Calculated properties

At the r2SCAN + Kubo-Greenwood on PBEsol geometries level, randomly placed N atoms on Si sites in TiSi (Pnma) (6.2 per 100 lattice sites, or 12% of the Si sites, atoms at rest, averaged over directions) (remark: may be somewhat high, as the method gives the perfect crystal a resistivity too; the host has few or slow carriers, so it may be off severalfold; many defects may have changed form on relaxing) shows a residual resistivity ρ_0 of 195 micro-ohm cm and a ratio of residual resistivity ρ_0 to defect content of 31 μΩ cm per % of sites.
According to RPBE, CO adsorption on TiN(111) carrying a complete F overlayer in the positions of the next N plane (adsorbed as the whole molecule, 1.08 per square nanometre) (remark: an idealized termination; a bond of the surface opens) has a length of the shortest adsorbate-to-surface C-Ti bond of 1.89 Å.